Calculated properties

A surface O atom (bonded to Si, and to Hf of the adsorbate; 0.6 Å below the adsorbate-free surface's top heavy atom; one of 2 alike) beside the adsorbed product of the step O-H* + O-Hf(NEt2)3* → (O)2Hf(NEt2)2* + HNEt2 (earlier: Hf(NEt2)4 binds at O-H and loses NEt2 as HNEt2) on a-SiO2 (4.1 OH/nm²) (coverage 0.69 per nm²) was studied in r²SCAN+rVV10 (remark: one small patch, and a learned potential made the glass; the surface is metastable, as it has a lower form; the product may have lower forms), where its O–Si bond length equals 1.59 Å and its O(surface)-Hf(adsorbate) bond distance equals 1.98 Å.